{"compound": "(10-10)-oriented NiAs-type titanium monoantimonide surface", "space_group": "P63/mmc", "method": "PBEsol", "surface energy σ [J m⁻²]": 1.23}
{"compound": "(116)-oriented GaTi4Si7 surface", "space_group": "I-4m2", "method": "RPBE", "energy of hydrogen adsorption with the revised Perdew–Burke–Ernzerhof (RPBE) functional [eV]": -0.14, "energy of adsorption of OH (GGA-RPBE) [eV]": -0.911, "energy of adsorption of H minus that of OH using the Hammer–Hansen–Nørskov revised PBE (RPBE) functional [eV]": 0.77}
{"compound": "barium pernitride (BaN2)", "space_group": "C2/c", "method": "r²SCAN+rVV10", "magnetic moment per atom [μ_B/atom]": 0.00}
{"compound": "Ni5Mn3", "space_group": "P4/mmm", "method": "r²SCAN", "V/N [Å³/atom]": 11.5}
{"compound": "GaZnPS", "space_group": "R3m", "method": "G0W0 with spin-orbit coupling", "calculated E_gap [eV]": 2.99}
{"compound": "(211)-oriented Ni3Hf3Sb4 surface", "space_group": "I-43d", "system": "no spin", "method": "r²SCAN+rVV10", "remark": "may be polar", "surface energy σ [J m⁻²]": 1.61}
{"compound": "Hg2Ag", "space_group": "I4/mcm", "method": "PBEsol", "ρ [g/cm^3]": 13.29, "signed distance to the hull of all other phases (positive above) [meV/atom]": 34, "total density of states (TDOS) at E_F [per eV per atom]": 0.34}
{"compound": "Ag2HgSiTe4", "space_group": "I-42m", "method": "G0W0 with spin-orbit coupling", "calculated E_gap [eV]": 0.43}
{"compound": "Rb3NbSe4", "space_group": "Pnma", "method": "HSE06", "calculated min. direct gap [eV]": 2.79}
{"compound": "(001)-oriented Mo7Nb3 surface", "space_group": "C2/m", "method": "r²SCAN+rVV10", "surface energy σ [J m⁻²]": 3.45}
{"compound": "Pd2SeS", "space_group": "P-4m2", "method": "r²SCAN", "formation energy [eV atom⁻¹]": -0.40}
{"compound": "scheelite yttrium lithium fluoride", "method": "r²SCAN", "formation energy [eV atom⁻¹]": -4.06}